Within LDA, Cd substituting for Mg (site 2 of 6) in Mg4YCu (Cmmm) (1 in 32) (remark: doubtful: it includes the strain energy of another functional's geometry) is found to have an energy of substitution of -0.39 eV.
Within BEEF-vdW, a neutral boron vacancy in MgRh2PdB (P4/mmm, tetragonal) (30-atom supercell, referenced to the pure elements) (remark: doubtful: it includes the strain energy of another functional's geometry) is found to have a defect formation energy of 0.81 eV.
the (0 1 0) HgZn4S3Te2 surface (Cm, monoclinic) (4.1 Å thick layer) was studied in HISS, where its electron affinity χ equals 3.00 eV.
A neutral Ca-on-Sn antisite in Ca2Pd4InSn (P-3m1) (32-atom cell, from the pure elements) was studied in PBEsol, where its defect formation energy equals 0.81 eV.
The (110) surface of IrCoGe2 (Fm-3m) (4.2 Å film) was studied in r2SCAN, where its net magnetization equals 0.43 μ_B/atom.
Platinum-site nickel (8-fold site) in Y2HfPt3Si4 (P-4m2, tetragonal) (1 in every 9 substituted) was studied in r2SCAN, where its energy of substitution equals 1.47 eV.
MnNi5AlGa (Fmm2, orthorhombic) was studied in PBEsol, where its theoretical energy band gap equals 0.00 eV.
Within r2SCAN, Pb2CdS3 (P-3m1, trigonal) is found to have a length of lattice vector a of 4.097 Å and a unit-cell edge length c of 10.06 Å.
Within r2SCAN+SOC, the (10-10) TaNbN2 surface (P-62m, hexagonal) (14.6 Å thick layer) is found to have an average DOS within approximately ±0.2 eV of the Fermi level of 0.296 states/eV per atom.
Within r2SCAN, the (010) surface of NbW (Cmmm) (4.5 Å film) is found to have a mean nearest-neighbour distance of 2.670 Å, a separation of the film's two opposite outermost atomic planes of 2.297 Å and a minimum nearest-neighbour distance of 2.541 Å.
Within HSE06, niobium-site tungsten in Ti3NbN (R-3m, rhombohedral) (1 in every 7 substituted) is found to have an energy of substitution of 0.20 eV.
Within BEEF-vdW, molybdenum-site hafnium (site 1 of 2) in molybdenum mononitride (P63/mmc, hexagonal) (1 in every 36 substituted) (remark: doubtful: it includes the strain energy of another functional's geometry) is found to have an energy of substitution of -2.32 eV.
Sulfur-site bismuth (next to 1 Co and 3 Cr) in Cr4CoGaS8 (F-43m, cubic) (1 in every 32 substituted) was studied in r2SCAN+rVV10 (remark: doubtful: it includes the strain energy of another functional's geometry), where its energy of substitution equals 2.77 eV.
Within HSE06, La6Ag2Zn (P-3m1, trigonal) (remark: doubtful: it includes the strain energy of another functional's geometry) is found to have an E_f of -0.15 eV/atom.
Within mBEEF, the (1 0 0) La2Ni2Ga surface (P4/mbm, tetragonal) (7.2 Å thick layer) (remark: doubtful: it includes the strain energy of another functional's geometry) is found to have a γ_surf of 1.03 J/m^2.
Within LDA, a neutral molybdenum-on-vanadium antisite defect (next to 2 S and 4 Se) in MoVS3Se (Pmm2, orthorhombic) (24-atom supercell, referenced to the pure elements) (remark: doubtful: it includes the strain energy of another functional's geometry) is found to have a defect formation energy of -0.17 eV.
Within PBEsol+DMFT, Fe substituting for Ir in VIr3 (Pm-3m) (4.17% Fe) is found to have a largest lasting magnetic moment of any d shell in the paramagnetic regime of 0.638 Bohr magnetons and a maximum instantaneous local moment of a d shell of 1.935 Bohr magnetons.
Within r2SCAN-L, a neutral La interstitial in LaAgOSe (P4/nmm) (32-atom cell) is found to have a net magnetic moment of the simulation cell (spin only) of 1 Bohr magnetons and a largest single-site spin moment (m_max) of 0.160 Bohr magnetons.
Within PBEsol+D3(BJ), the (0 0 1) B1 potassium bromide surface (13.1 Å thick layer) is found to have a γ_surf of 0.30 J/m^2.
Within PBEsol, a (001) film of Au6Cu5In (about 13 Å thick ({110} on the underlying cubic axes), with Ni for the outermost Au) is found to have an average DOS within approximately ±0.2 eV of the Fermi level of 0.485 states/eV per atom.
Within LDA, a neutral gallium-on-phosphorus antisite defect (site 1 of 2) in Ga8P2As3Sb3 (Pm, monoclinic) (32-atom supercell, referenced to the pure elements) (remark: doubtful: it includes the strain energy of another functional's geometry) is found to have a defect formation energy of 1.30 eV.
MgRh2Zn2 (P4/mbm) was studied in PET-OMat-S (machine-learned potential), where its lowest ω_opt(Γ) (< 0 if imaginary) equals 40.77 cm^-1.
A (100) film of SrScSn (about 7 Å thick (on the ordered crystal's own axes)) was studied in HSE06, where its electron work function equals 3.17 eV.
Ca3Pt4Ga2 (C2/m, monoclinic) was studied in r2SCAN, where its E_f equals -0.97 eV/atom.